{"compound": "LiInSi2O6", "space_group": "Pmm2", "method": "DFT-PBE", "me* [mₑ]": 0.43}
{"compound": "Os", "space_group": "P63/mmc", "method": "rev-vdW-DF2", "lowest Γ-point phonon frequency excluding acoustic modes (imaginary reported as negative) [cm^-1]": 164.9}